Q: What does HSE06 hybrid DFT give for the (100) surface of Rb2TiCl4Br2 (I4/mmm) (7.1 Å film)?
A: The CBM depth below vacuum is 4.3 eV.